Simulation summary

fluorinated wurtzite ZnO(10-10) (F coverage 11.9 nm⁻²), surface Zn atom (bonded to 3 F and O, and to O of the adsorbate; 1.2 Å below the adsorbate-free surface's top heavy atom) beside intact adsorbed HCOOH, θ = 0.75 nm⁻² | r2SCAN ΔSCF on r2SCAN+rVV10 geometries (remark: its lab check passed, but had no case like this; the surface is metastable, as it has a lower form; at best metastable, as a reacted form is lower) | core-level Zn 2p3/2 binding-energy shift (relative to the substrate's own line): 0.47 eV | initial-state part of the Zn 2p3/2 shift (relative to the substrate's own line): -0.51 eV | final-state (screening) part of the Zn 2p3/2 shift (relative to the substrate's own line): 0.98 eV